Simulation summary

MACE-MPA-0 (machine-learned potential) run on Sc2ZrGaN (space group P4/mmm) (remark: without LO-TO splitting) finished: ω_max(Γ) = 423 cm⁻¹
hybrid DFT (HSE06) run on RuNi2Cu (space group P-6m2), +0.5% biaxial strain in the (11-20) plane finished: near-Fermi-level density of states (DOS, window half-width ≈ 0.2 eV) = 0.627 states/eV per atom, mean Fermi velocity ⟨vF⟩ = 5.262 10⁵ m/s, strain energy = 0.640 meV/atom, half-trace of the in-plane stress tensor (compression negative) = 1.729 GPa
SOGGA11 run on Rh₂PtCu₃ (space group Amm2) finished: near-Fermi-level density of states (DOS, window half-width ≈ 0.2 eV) = 1.274 states/eV per atom
DFT (r2SCAN) run on MgCd₂SSe₂ (space group P3m1) finished: cell volume per atom = 21 Å3/atom
PET-OMAD-S (machine-learned potential) run on TiHfAu (space group P-3m1) finished: C11 = 172.5 GPa, C12 = 106.7 GPa, C13 = 90.64 GPa, C33 = 258.6 GPa, C44 = 25.38 GPa
PET-OMAD-S (machine-learned potential) run on CuAuCdGeTe₄ (space group I-4) finished: E_f = -0.1 eV per atom
DFT-PBEsol run on Ba2CrSbSO5 (space group I4mm) (remark: without LO-TO splitting) finished: ω_max(Γ) = 543 cm⁻¹
HSE12 run on AuLi (space group P2₁3) finished: near-Fermi-level density of states (DOS, window half-width ≈ 0.2 eV) = 0.202 states/eV per atom